According to LAK on r2SCAN geometries, a Ga atom (with a share of the trapped electrons; neighbours O at 1.89, 1.91 and 2.01 Å; nearest metal Ga at 2.60 Å; 1.58 Å from the defect) at an O vacancy with one H 2.1 Å away (charge -1; as H on metal; the missing O was bonded to 1 In and 2 Ga; the metals nearest to the vacant site are Ga at 1.6 Å, Ga at 1.6 Å, In at 2.3 Å, Ga at 3.5 Å and Ga at 3.8 Å) in amorphous InGaZnO_x (In/Ga/Zn molar ratio 2/3/1) (remark: such values missed their lab check; a learned potential made the glass; metals trap two of the electrons, and in HSE06 such forms are almost never as stable as charge +1) has a ⁷¹Ga C_Q of -23.2 MHz and a ηQ of 0.78.
According to ωB97M-V/C-PCM//B3LYP-D4, the aqueous cleavage of the Si-O bond of Si(C(CH3)3)(CH3)2-OSiH3 (a cluster model of a silylated oxide or low-k film) by HF (1 M etchant, +3 explicit H2O, direct reaction, no adduct formed) (remark: this method missed its lab check; the change with temperature is unreliable) has a base-10 logarithm of the per-bond Eyring rate in s⁻¹ at 80 °C and an etchant concentration of 1 mol L⁻¹ of -8.3.
At the DFT-LDA level, a MoS2 multilayer of 6 layers in the AbA BcB CaC BcB CaC AbA stacking order (stacking written from the bottom layer up, anion sites capitalized) (remark: not checked against measurements) shows an interlayer distance between the facing atomic planes of layers 1 and 2 from the bottom of 2.889 Å, an interlayer distance between the facing atomic planes of layers 2 and 3 from the bottom of 2.894 Å, an interlayer distance between the facing atomic planes of layers 3 and 4 from the bottom of 2.897 Å, an interlayer distance between the facing atomic planes of layers 4 and 5 from the bottom of 2.896 Å and an interlayer distance between the facing atomic planes of layers 5 and 6 from the bottom of 2.890 Å.
At the LAK on r2SCAN geometries level, a Ga atom (bonded to 4 O at 1.82 to 1.88 Å) in Ga2O3 with an amorphous structure (defect-free quenched configuration #7) (remark: such values missed their lab check; a learned potential made the glass) shows a ⁷¹Ga C_Q of 30.4 MHz.
At the harmonic transition-state theory on optB88-vdW//rev-vdW-DF2 level, the surface reaction Ti(CH3)Cl3(ads) + H(ads) → TiCl3(ads) + CH4(ads) on Si/Ti-terminated Ti5Si3(0001) (remark: the same calculation in rev-vdW-DF2 missed its lab check on barriers; the program warned about an electronic state; a much lower path may exist) shows a log10 of the forward rate constant in s⁻¹ at 200 °C, per site at unit coverages of -7.3, a log10 of the forward rate constant in s⁻¹ at 300 °C, per site at unit coverages of -3.7, a log10 of the forward rate constant in s⁻¹ at 400 °C, per site at unit coverages of -1.2 and a log10(k_rev/s⁻¹) at 300 °C, per site at unit coverages of -5.8.
At the CCSD(T)//ωB97X-D3(BJ) level, the gas-phase ion-pair formation e⁻ + SbCl2(OtBu) → SbCl2⁻ + OtBu⁺ (rearranged) + e⁻ (remark: not checked against measurements; a ground state's spin is unsure) shows a thermodynamic threshold energy at 0 K of 7.29 eV.
At the r2SCAN meta-GGA level, a Zn atom (bonded to 4 O; 3.19 Å from the defect) at an O vacancy holding two H (charge +2; as one H on metal and a hydroxyl; the missing O was bonded to 1 In, 1 Ga and 1 Zn; nearest metals Ga at 2.1 Å, Zn at 2.2 Å, In at 2.7 Å, Ga at 2.8 Å and Zn at 3.1 Å) in amorphous In-Ga-Zn oxide (In:Ga:Zn = 1:4:1) (remark: such values missed their lab check; a learned potential made the glass) shows a ⁶⁷Zn NQCC (C_Q) of 8.8 MHz and a ηQ of 0.35.
At the PBEsol on r2SCAN geometries level, vanadium hopping between interstitial positions in tetragonal NW2 [I4_1/amd, no. 141] (remark: not checked against measurements; the host's order may not be its lowest) shows an Em along [010] of 0.27 eV, a barrier to long-range 3D migration of 0.69 eV and a dissolution energy of V at the rate-limiting saddle point (reference: bulk vanadium) of 6.12 eV.
According to r2SCAN meta-GGA, the complex formed by Al incorporated on the Ga sublattice and a Be interstitial in GaN (charge +2, Cs symmetry, atom: the defect's Be, with 3 N, 1 Al and 5 Ga as neighbours) (remark: further local modes may be missing) has an on-site force constant along the stiffest axis (all other atoms fixed) of 18.8 eV/Å², a middle eigenvalue of the on-site force-constant matrix with all other atoms held fixed of 17.3 eV/Å² and an on-site force constant along the softest direction (all other atoms fixed) of 8.34 eV/Å².
At the HSE06-D3(BJ)//r2SCAN+rVV10 level, the reaction SiH3* + H* → SiH2* + H2(g) (elimination from an adsorbed fragment; the group's H leaves with the other site's H) at two bonded surface atoms (In-H and N-SiH3) on otherwise uncovered (10-10) surface of InN (surface supercell of 1.61 nm²) (remark: not checked against measurements) shows a ΔE to the non-interacting products (reaction energy) of 2.24 eV, a reaction energy to the adsorbed products, before desorption of 2.02 eV and an energy of desorption of the gaseous product of 0.22 eV.
According to PBEsol on rescaled r2SCAN geometries, an extra N atom in amorphous Ru72B28 (in one cell, at the highest saddle of the easiest endless path, with nearby atoms B 1.57, Ru 2.01, Ru 2.01, Ru 2.02, Ru 2.04, Ru 2.49 Å away, without zero-point energy) (remark: not checked against measurements; an unconverged hop may be higher; for H in metallic glasses such barriers are mostly above the measured ones; a learned potential made the glass) has an activation energy of permeability (per atom, from N2 gas) of 1.53 eV.
According to r2SCAN meta-GGA, an In atom (bonded to 5 O; 2.18 Å from the defect) at an O vacancy holding one H (charge -1; as H on metal; the missing O was bonded to 4 In; nearest metals In at 1.7 Å, In at 1.8 Å, In at 2.2 Å, In at 2.4 Å and Zn at 3.2 Å) in amorphous InGaZnO_x (In/Ga/Zn molar ratio 5/1/3) (remark: not checked against measurements; a learned potential made the glass; it may ionize in a larger cell; metals trap two of the electrons, and in HSE06 such forms are almost never as stable as charge +1; without the cell's charged background, about 0.2 eV higher per unit of positive charge; with the core hole its sign may differ) has an initial-state In 1s core-level shift (CLS) from the mean In binding energy in the defect-free film of 0.09 eV and a change in the atom's initial-state In 1s binding energy on introducing the defect of 0.16 eV.
According to r2SCAN meta-GGA, B migration by the interstitial mechanism in W [Pm-3n] (remark: this method missed its lab check on diffusivities) has a migration energy for three-dimensional diffusion excluding zero-point energy of 0.67 eV and a 3D migration energy barrier Em with zero-point correction of 0.64 eV.
According to DD-PBE0 on HSE06 geometries, the complex formed by C incorporated on the Si sublattice and Ti incorporated on the Si sublattice in β-N4Si3 [P6_3/m, no. 176] (charge -3, spin 1/2, about C1 symmetry, nucleus: C with 3 N at 1.43 to 1.51 Å and 1 Si at 1.88 Å, part of the defect, 3.12 Å from the atom with the most spin) has a carbon-13 contact hyperfine coupling of 2.62 MHz, a b(¹³C) (where A∥ = a + 2b) of 0.55 MHz and a Voronoi spin population of the atom of -0.001 electrons.
At the r2SCAN on r2SCAN+rVV10 geometries level, an unsupported 8-cation-layer (001) slab cleaved from ferroelectric o-Hf0.5Zr0.5O2 (Pca21) (polar axis: c, cation order: alternating Hf/Zr planes, in-plane lattice: relaxed, areas: as cut, adsorbates: none, face labels: by as-cut polarization) (remark: not checked against measurements; the film left that phase as it relaxed, and what it became depends on the search) shows a surface excess energy per unit area relative to the parent crystal, averaged over both sides of 1.315 J/m² and a total energy relative to the bulk m-phase (P21/c) of 326.7 meV per cation.
At the HSE06-D3(BJ)//r2SCAN+rVV10 level, the reaction Ge-H* + TiCl4 → Ge-TiCl3* + HCl (ligand exchange on a hydrogen-ended surface) on H-capped Ge(111) surface, one H per top-layer Ge atom (surface supercell of 1.25 nm²) (remark: not checked against measurements) shows an activation energy with respect to the adsorbed reactant of 1.57 eV, a transition-state energy relative to the separated reactants of 1.07 eV, an activation energy of the reverse reaction starting from the adsorbed products of 0.78 eV and an Ea,overall incl. desorption (largest energy increase from any state to a later one) of 1.57 eV.